Q: What does PBEsol+DMFT give for orthorhombic Mn<sub>6</sub>Fe<sub>5</sub>Ge (Cmmm)?
A: The max. long-lived d moment (PM state) is 1.819 μ_B and the largest unscreened (instantaneous) d-shell local moment is 2.562 μ_B.

Task: estimate the PBEsol+DMFT result for MnPd2Au (P4/mmm).
Answer: max. long-lived d moment (PM state) 4.077 μ_B and largest unscreened (instantaneous) d-shell local moment 4.157 μ_B

Task: estimate the PBEsol+DMFT result for a Cl-for-O substitution (site 1 of 4) in mullite-type Bi<sub>2</sub>Fe<sub>4</sub>O<sub>9</sub> (1 out of 18) (remark: not the ground state).
Answer: max. long-lived d moment (PM state) 4.727 μ_B and largest unscreened (instantaneous) d-shell local moment 4.752 μ_B

Task: estimate the PBEsol+DMFT result for orthorhombic LaVO<sub>3</sub> (lanthanum vanadite) (Pnma) (remark: not the ground state).
Answer: max. long-lived d moment (PM state) 1.901 μ_B and largest unscreened (instantaneous) d-shell local moment 2.128 μ_B

Q: What does PBEsol+DMFT give for the trigonal WMoAl<sub>2</sub>N<sub>4</sub>(11-20) surface (P3m1) (film thickness 7.5 Å)?
A: The max. long-lived d moment (PM state) is 0.130 μ_B, the largest unscreened (instantaneous) d-shell local moment is 1.749 μ_B and the m*/m<sub>band</sub> is 1.083.

Q: What does PBEsol+DMFT give for a Sb-for-As substitution in monoclinic RuAsP (P2/m) (1 out of 8)?
A: The max. long-lived d moment (PM state) is 0.029 μ_B and the largest unscreened (instantaneous) d-shell local moment is 1.419 μ_B.

Q: What does PBEsol+DMFT give for hexagonal La<sub>3</sub>CoGa<sub>3</sub>Ge<sub>2</sub> (P-62m)?
A: The max. long-lived d moment (PM state) is 0.293 μ_B, the largest unscreened (instantaneous) d-shell local moment is 1.486 μ_B and the m*/m<sub>band</sub> is 1.246.

Q: What does PBEsol+DMFT give for the cubic Nb<sub>2</sub>CrMn(110) surface (Fm-3m) (film thickness 4.3 Å)?
A: The max. long-lived d moment (PM state) is 1.582 μ_B, the largest unscreened (instantaneous) d-shell local moment is 2.564 μ_B and the m*/m<sub>band</sub> is 2.356.

Task: estimate the PBEsol+DMFT result for the rhombohedral MnNi<sub>3</sub>(0001) surface (R-3m) (film thickness 4.0 Å).
Answer: max. long-lived d moment (PM state) 3.757 μ_B and largest unscreened (instantaneous) d-shell local moment 3.866 μ_B

Task: estimate the PBEsol+DMFT result for FeNiRh4S8 (F-43m).
Answer: max. long-lived d moment (PM state) 1.337 μ_B, largest unscreened (instantaneous) d-shell local moment 2.177 μ_B and m*/m<sub>band</sub> 1.706

Q: What does PBEsol+DMFT give for full-Heusler MnFe<sub>2</sub>Si?
A: The max. long-lived d moment (PM state) is 2.659 μ_B and the largest unscreened (instantaneous) d-shell local moment is 3.006 μ_B.

Q: What does PBEsol+DMFT give for the tetragonal Sr<sub>2</sub>Ag<sub>2</sub>NiO<sub>2</sub>Se<sub>2</sub>(100) surface (I4/mmm) (film thickness 5.9 Å)?
A: The max. long-lived d moment (PM state) is 1.694 μ_B, the largest unscreened (instantaneous) d-shell local moment is 1.770 μ_B and the m*/m<sub>band</sub> is 1.533.

Task: estimate the PBEsol+DMFT result for rhombohedral RuPt<sub>2</sub>Au (R-3m).
Answer: max. long-lived d moment (PM state) 0.268 μ_B, largest unscreened (instantaneous) d-shell local moment 1.612 μ_B and m*/m<sub>band</sub> 1.127

Q: What does PBEsol+DMFT give for a neutral vacancy on the Sr sublattice in tetragonal SrMnSn (P4/nmm) (cell size N<sub>atoms</sub> = 24)?
A: The max. long-lived d moment (PM state) is 4.696 μ_B and the largest unscreened (instantaneous) d-shell local moment is 4.733 μ_B.

Q: What does PBEsol+DMFT give for a Ru-for-Al substitution in CsCl-type rhodium aluminide (3.12% Ru substitution)?
A: The max. long-lived d moment (PM state) is 0.798 μ_B and the largest unscreened (instantaneous) d-shell local moment is 1.651 μ_B.

Task: estimate the PBEsol+DMFT result for tetragonal Ba<sub>2</sub>Cu<sub>3</sub>BiO<sub>6</sub> (P4/mmm).
Answer: max. long-lived d moment (PM state) 0.009 μ_B and largest unscreened (instantaneous) d-shell local moment 0.284 μ_B

Q: What does PBEsol+DMFT give for a W-for-Nb substitution in tetragonal MgNb<sub>2</sub>Ir<sub>2</sub> (P4/mbm) (1 out of 12)?
A: The max. long-lived d moment (PM state) is 0.132 μ_B and the largest unscreened (instantaneous) d-shell local moment is 1.742 μ_B.

Task: estimate the PBEsol+DMFT result for a (010) film of Fe2P2O7 (about 12 Å thick, with Sn for the outermost Fe).
Answer: max. long-lived d moment (PM state) 3.881 μ_B and largest unscreened (instantaneous) d-shell local moment 3.896 μ_B

Task: estimate the PBEsol+DMFT result for the monoclinic PtNi<sub>3</sub>(010) surface (C2/m) (film thickness 3.9 Å).
Answer: max. long-lived d moment (PM state) 0.710 μ_B, largest unscreened (instantaneous) d-shell local moment 1.050 μ_B and m*/m<sub>band</sub> 3.255

Task: estimate the PBEsol+DMFT result for Sr4RuO6 (R-3c).
Answer: max. long-lived d moment (PM state) 1.723 μ_B and largest unscreened (instantaneous) d-shell local moment 2.074 μ_B

Q: What does PBEsol+DMFT give for orthorhombic TiBr<sub>2</sub>Cl (Ama2)?
A: The max. long-lived d moment (PM state) is 0.504 μ_B, the largest unscreened (instantaneous) d-shell local moment is 1.426 μ_B and the m*/m<sub>band</sub> is 1.524.

Task: estimate the PBEsol+DMFT result for monoclinic Rh<sub>6</sub>CoPt<sub>2</sub> (C2/m).
Answer: max. long-lived d moment (PM state) 1.226 μ_B, largest unscreened (instantaneous) d-shell local moment 1.819 μ_B and m*/m<sub>band</sub> 1.622

Task: estimate the PBEsol+DMFT result for ZrTi2Sn2S10 (P3m1).
Answer: max. long-lived d moment (PM state) 0.040 μ_B and largest unscreened (instantaneous) d-shell local moment 1.422 μ_B

Q: What does PBEsol+DMFT give for CrPdAs (Pnma)?
A: The max. long-lived d moment (PM state) is 3.484 μ_B and the largest unscreened (instantaneous) d-shell local moment is 3.737 μ_B.